First-principles data

CsCl-type CaTl [Pm-3m] was studied in r2SCAN, where its real part of the dielectric function at 633 nm equals -12 and its imaginary part of the dielectric function at 633 nm equals 5.7.
Ca6ZnGa5 [Cmmm] was studied in r2SCAN, where its real part of the dielectric function at 633 nm equals -10 and its imaginary part of the dielectric function at 633 nm equals 12.
the Ba-Ni-Pt compound Ba6NiPt2 [C2/m, #12] was studied in r2SCAN+rVV10, where its real part of the dielectric function at 633 nm equals -1.3 and its imaginary part of the dielectric function at 633 nm equals 8.3.
Within r2SCAN, C1 N2 O3 Ti6 [C2/m, #12] is found to have a real part of the dielectric function at 633 nm of -5.8 and an imaginary part of the dielectric function at 633 nm of 17.